Simulation summary

Crystal & Space group & System & Functional & Product ρλ of resistivity and mean free path (constant mean free path, along a) [×10⁻¹⁶ Ω m²] & Product ρλ of resistivity and mean free path (constant mean free path, along b) [×10⁻¹⁶ Ω m²] & Product ρλ of resistivity and mean free path (constant mean free path, along c) [×10⁻¹⁶ Ω m²] & Product ρλ of resistivity and mean free path (constant mean free path, from the conductivity's mean over directions) [×10⁻¹⁶ Ω m²] \\
\hline
NbSn2 & Fddd, no. 70 & crystal structure from r²SCAN, cell edges a, b, c in order of increasing length & DFT (r2SCAN) & 21.7 & 16.8 & 26.1 & 20.8 \\